DFT results

[DFT (r2SCAN)] sodium bismuth oxide (Na3BiO3) (space group No. 217): G = 29 GPa, E = 71 GPa
[r2SCAN+rVV10] CaIn2P2 (space group P63/mmc): G = 40 GPa, E = 99 GPa
[DFT (r2SCAN)] hafnium silicide (HfSi2) (space group No. 181): G = 112 GPa, E = 267 GPa
[DFT (r2SCAN)] Ni2TiAl (space group Fm-3m): G = 72 GPa, E = 190 GPa; vs experiment: Ni2TiAl (phase not stated): Young's modulus 262.3 GPa (reaction phase in brazed joint, nanoindentation)
[DFT (r2SCAN)] manganese cobalt germanide (Mn6Co5Ge) (space group No. 65): G = 100 GPa, E = 227 GPa
[r2SCAN+U] holmium chromium oxide (HoCrO4) (space group No. 141): G = 53 GPa, E = 143 GPa
[r2SCAN+U] Ruddlesden-Popper Sr4Fe3O10: G = 85 GPa, E = 214 GPa
[r2SCAN+rVV10] CuAlTeSe (space group Cc): G = 29 GPa, E = 76.1 GPa
[DFT (r2SCAN)] FeCo4Al3 (space group R-3m): G = 107 GPa, E = 270 GPa
[DFT (r2SCAN)] Ba2PI (space group R-3m): G = 16 GPa, E = 39 GPa
[DFT (r2SCAN)] Ta2TeSe2 (space group P21/m): G = 45 GPa, E = 111 GPa
[DFT (r2SCAN)] V-Cr-Co-Ga compound V2CrCo3Ga2 (space group No. 224): G = 109 GPa, E = 275 GPa
[DFT (r2SCAN)] Li-Ca compound LiCa2 (space group No. 129): G = 10 GPa, E = 25 GPa
[DFT (r2SCAN)] Ta-Ni-Be compound Ta2Ni2Be15 (space group No. 166): G = 148 GPa, E = 340 GPa
[DFT (r2SCAN)] lithium scandium selenide (LiScSe2) (space group No. 166): G = 33 GPa, E = 80 GPa
[r2SCAN+U] CrF3 (space group R-3c): G = 47 GPa, E = 105 GPa
[r2SCAN+rVV10] CdPtTeO6 (space group P-31c): G = 58 GPa, E = 152 GPa
[r2SCAN+U] Ni7(PO4)6 (space group P-1): G = 50 GPa, E = 130 GPa
[DFT (r2SCAN)] KAsO2 (space group No. 9): G = 14 GPa, E = 35 GPa
[r2SCAN+rVV10] HfOS (space group No. 198): G = 66 GPa, E = 173 GPa
[DFT (r2SCAN)] alpha-NaAlO2: G = 107 GPa, E = 260 GPa
[r2SCAN+U] copper iron oxide (Cu5FeO8) (space group No. 216): G = 62 GPa, E = 166 GPa
[r2SCAN+rVV10] Ga8SbAs7 (space group No. 216): G = 45.4 GPa, E = 112 GPa
[r2SCAN+U] aluminum vanadium oxide (Al2V2O7) (space group No. 15): G = 56 GPa, E = 148 GPa